Computed values

[PET-OMat-S (machine-learned potential)] Co3Ni2Si10 in #71: shear modulus (Hill average) = 54.80 GPa, Young's modulus (Hill average) = 147.1 GPa, Poisson's ratio (Hill average) = 0.342, longitudinal speed of sound in a polycrystal = 6.801 km/s, transverse speed of sound in a polycrystal = 3.334 km/s, elastic Debye temperature = 475.2 K
[MACE-MPA-0 (machine-learned potential)] Sr2HfTaO6 in #12: shear modulus (Hill average) = 47.98 GPa, Young's modulus (Hill average) = 130.7 GPa, Poisson's ratio (Hill average) = 0.362, longitudinal speed of sound in a polycrystal = 5.372 km/s, transverse speed of sound in a polycrystal = 2.501 km/s, elastic Debye temperature = 350.8 K
[DFT (PBEsol)] ZnGeCS in Pmm2: shear modulus (Hill average) = 61.13 GPa, Young's modulus (Hill average) = 155.2 GPa, Poisson's ratio (Hill average) = 0.269, longitudinal speed of sound in a polycrystal = 6.292 km/s, transverse speed of sound in a polycrystal = 3.536 km/s
[GFN1-xTB (tight binding)] rock-salt AgCl in #225: shear modulus (Hill average) = 8.88 GPa, Young's modulus (Hill average) = 25.44 GPa, elastic constant C11 = 105.2 GPa, elastic constant C12 = 42.25 GPa, elastic constant C44 = 2.36 GPa [measured: shear modulus = 7.1 GPa, Young's modulus = 19.99 GPa (single crystal), C11 = 60.1 GPa (NaCl type, single crystal, 298 K), C12 = 36.2 GPa (single crystal, 293 K, ultrasonic), C44 = 6.2 GPa (295 K)]
[PET-MAD-S 1.6 (machine-learned potential)] Ag6ZnSn in #25: shear modulus (Hill average) = 22.96 GPa, Young's modulus (Hill average) = 62.83 GPa, Poisson's ratio (Hill average) = 0.368, longitudinal speed of sound in a polycrystal = 3.357 km/s, transverse speed of sound in a polycrystal = 1.534 km/s, elastic Debye temperature = 197.6 K
[DFT (PBEsol)] Ta2O5 in #59: shear modulus (Hill average) = 58.93 GPa, Young's modulus (Hill average) = 162.0 GPa, Poisson's ratio (Hill average) = 0.375, longitudinal speed of sound in a polycrystal = 6.219 km/s, transverse speed of sound in a polycrystal = 2.784 km/s [measured: Ta2O5 (phase not stated): shear modulus = 58 GPa (effective C44 of textured sputtered film, surface acoustic waves), Young's modulus = 117 GPa (solid (dense) thin film), Poisson's ratio = 0.23 (deposited film), longitudinal speed of sound = 4.8 km/s (textured polycrystalline sputtered film), transverse speed of sound = 2.6 km/s (textured sputtered film, surface acoustic waves)]
[DFT (PBE)] Ga4PAsSb2 in #6: shear modulus (Hill average) = 34.89 GPa, Young's modulus (Hill average) = 86.03 GPa, Poisson's ratio (Hill average) = 0.233, Vickers hardness (empirical estimate) = 5.268 GPa, longitudinal speed of sound in a polycrystal = 4.463 km/s, transverse speed of sound in a polycrystal = 2.633 km/s
[MACE-MPA-0+D3(BJ) (machine-learned potential)] Y2Ga2AlN5 in #166: shear modulus (Hill average) = 84.68 GPa, Young's modulus (Hill average) = 222.2 GPa, elastic constant C11 = 324.1 GPa, elastic constant C12 = 140.2 GPa, elastic constant C13 = 102.8 GPa, elastic constant C33 = 441.6 GPa
[PET-OMat-S (machine-learned potential)] TaNb3Mo2C3 in #156: shear modulus (Hill average) = 103.1 GPa, Young's modulus (Hill average) = 269.4 GPa, elastic constant C11 = 412.0 GPa, elastic constant C12 = 127.6 GPa, elastic constant C13 = 149.8 GPa, elastic constant C33 = 404.2 GPa
[DFT (PBEsol)] InAlSb2 in P-4m2: shear modulus (Hill average) = 24.53 GPa, Young's modulus (Hill average) = 62.95 GPa, elastic constant C11 = 86.37 GPa, elastic constant C12 = 22.38 GPa, elastic constant C13 = 37.12 GPa
[DFT (PBEsol)] Li4AsCl in #166: shear modulus (Hill average) = 15.73 GPa, Young's modulus (Hill average) = 37.88 GPa, elastic constant C11 = 60.26 GPa, elastic constant C12 = 13.97 GPa, elastic constant C13 = 7.00 GPa
[PET-OMat-S (machine-learned potential)] YScGa2N4 in #10: shear modulus (Hill average) = 55.91 GPa, Young's modulus (Hill average) = 151.7 GPa
[PET-MAD-S 1.6 (machine-learned potential)] HfSi5N8 in #82: shear modulus (Hill average) = 93.20 GPa, Young's modulus (Hill average) = 247.5 GPa, elastic constant C11 = 310.5 GPa, elastic constant C12 = 246.2 GPa, elastic constant C13 = 189.9 GPa, elastic constant C33 = 296.0 GPa
[MACE-MPA-0 (machine-learned potential)] ordered Hg0.5Zn0.5S in #160, on the lattice of CdZnS2: shear modulus (Hill average) = 21.17 GPa, Young's modulus (Hill average) = 57.04 GPa, elastic constant C11 = 93.06 GPa, elastic constant C12 = 44.92 GPa, elastic constant C13 = 42.47 GPa, elastic constant C33 = 117.1 GPa
[PET-OMat-S (machine-learned potential)] InGaAlN3 in #44: shear modulus (Hill average) = 88.43 GPa, Young's modulus (Hill average) = 223.1 GPa, Poisson's ratio (Hill average) = 0.262, Vickers hardness (empirical estimate) = 13.35 GPa, longitudinal speed of sound in a polycrystal = 7.031 km/s, transverse speed of sound in a polycrystal = 3.995 km/s
[PET-OMat-S (machine-learned potential)] Li2TaNbO6 in P4/m: shear modulus (Hill average) = 97.06 GPa, Young's modulus (Hill average) = 238.0 GPa, elastic constant C11 = 235.3 GPa, elastic constant C12 = 104.8 GPa, elastic constant C13 = 46.15 GPa, elastic constant C33 = 465.2 GPa